DFT results

We ran r²SCAN+rVV10 on a surface O atom (bonded to Si, and to Zr of the adsorbate; 0.1 Å below the adsorbate-free surface's top heavy atom) beside reacted Zr(NEtMe)4 (turned into C12H34N4Zr (with H2 from the slab, on O)) on α-cristobalite SiO2(101) with 4.9 single silanols per nm² (coverage 0.61 per nm²) (remark: other products may be lower) and found that its r(O-Si) is 1.61 Å and its O(surface)-Zr(adsorbate) bond distance is 1.99 Å.
When the aqueous oxidation of the Si-Si bond of SiH-Si across the dimer of a nine-atom cage cut from Si(100) and capped with H (a cluster model of silicon) by H2O2 (extra explicit H2O: 3, etchant: 1 mol/L, reaction type: multistep oxidation) is calculated with LC-ωPBE-D3(BJ)/SMD//B3LYP-D4 (remark: this method missed its lab check), the ΔG‡ at 25 °C (maximum rise in G from the reactants or any prior minimum) is 138.6 kJ/mol and the log₁₀(k_TST/s⁻¹) per bond (25 °C, [etchant] = 1 M) is -11.5.
We ran rev-vdW-DF2 on solid Ga2(C6H9F3NO)2(Me)4 (C6H9F3NO has SMILES CC(C)(C)N=C([O-])C(F)(F)F) (molecular crystal, space group P21/c, 2 formula units per primitive cell, hypothetical packing copied from the Al analogue, an ordered model of a disordered crystal) and found that its average gallium–nitrogen bond length is 2.165 Å, its average gallium–oxygen bond length is 2.310 Å, its average gallium–carbon bond length is 1.959 Å, its shortest H···H contact between neighboring molecules is 2.23 Å, its shortest intermolecular C···H distance is 2.87 Å and its shortest intermolecular N···H distance is 2.85 Å.
We ran r²SCAN on the Ta_Zn defect in wurtzite ZnO (P6₃mc) (defect charge of +3) and found that its distance of the tantalum atom from its nominal lattice position is 0.07 Å.
We ran ωB97M-V//ωB97X-D3(BJ) on gaseous NiCpH (name: (cyclopentadienyl)hydridonickel) (remark: not checked against measurements; spin-contaminated) and found that its vertical IE is 8.50 eV.
When the reaction C2H2* → CHC* + H* on Al-terminated Al3Ta(110) is calculated with RPBE//rev-vdW-DF2 (remark: not checked against measurements), the Δ_rE for separately adsorbed species is 0.60 eV.
We ran r²SCAN+rVV10 on trimethoxy(propyl)silane adsorbed on amorphous HfO2 with 6.7 OH per nm² (1.19 nm² cell) (remark: one patch of a glass that a learned potential made) and found that its adsorption-induced dipole moment per cell, positive if its positive end points away from the surface is 0.17 e Å, its ZPE correction to the adsorption energy is 0.08 eV and its entropy change upon adsorption within the harmonic approximation, T = 250 °C, p = 1 bar is -243 J/(mol K).
We ran r²SCAN molecular dynamics on one impact of a neutral 6.8 eV Xe atom on Pt(111) without adsorbates (polar angle of incidence 30°, impact parameters of 1.18 Å and 1.58 Å with respect to two first-layer Pt atoms, surface temperature 0 K, depth counted downward from the top host atom) (remark: one trajectory, not a mean) and found that its slab kinetic energy at 123.2 fs is 2.34 eV, its slab kinetic energy at 159.2 fs is 2.01 eV, its slab kinetic energy at 195.2 fs is 1.43 eV, its slab kinetic energy at 225.2 fs is 1.61 eV, its slab kinetic energy at 291.2 fs is 1.62 eV and its slab kinetic energy at 327.2 fs is 2.05 eV.
When interstitial Na in a-C:H (36 at.% H) (q = 0, ensemble mean over amorphous models, lowest-energy site in each) is calculated with r²SCAN+rVV10 on r²SCAN geometries (remark: not checked against measurements; the glass is a bond-switching model; charge or spin leaves the guest in some cells), the formation energy in the Na-rich limit (bulk Na reference) is 0.31 eV and the solution energy referenced to the isolated Na atom is -0.83 eV.
When the reaction cyclo[CCCHCHCH]* → CHCHCHCC* on Al-terminated θ-CuAl2(001) is calculated with harmonic transition-state theory on r²SCAN+rVV10//rev-vdW-DF2 (remark: the same calculation in rev-vdW-DF2 missed its lab check on barriers; the surface itself rearranges), the log10(k_f/s⁻¹) at 200 °C is -4.7, the log10(k_f/s⁻¹) at 300 °C is -1.5 and the log10(k_f/s⁻¹) at 400 °C is 0.7.
We ran HISS on O vacancy in the vicinity of the a-SiO₂/a-Hf₀.₅Zr₀.₅O₂ interface (distance to interface 1 = 2.7 Å, in a-Hf₀.₅Zr₀.₅O₂, nearest neighbors 2 × Hf, 1 × Zr) (remark: one site in one model; shallow levels aren't counted; includes a wider rearrangement of the stack; a lower structure may be missing) and found that its preferred charge state for a Fermi level at the valence band top of amorphous Hf₀.₅Zr₀.₅O₂ is 2 e and its most stable charge state when E_F lies at the CBM of a-Hf₀.₅Zr₀.₅O₂ is 0.00 e.
We ran PBE0-D3(BJ) on r²SCAN+rVV10 geometries on the reaction Al-N + NH3 → Al-NH2 + H-N of one molecule with one Al-N bond in amorphous AlN (at one 1.9 Å bond picked as typical, with the attacked Al bonded to 4 N, and the leaving N to 4 Al at angles of 112°, 116° and 121° to the bond) (remark: a learned potential made the glass; the attacked bond doesn't fully break) and found that its theoretical zone-centre energy gap of the cell at the reaction's saddle point is 4.42 eV and its theoretical Γ-point band gap of the product supercell is 4.60 eV.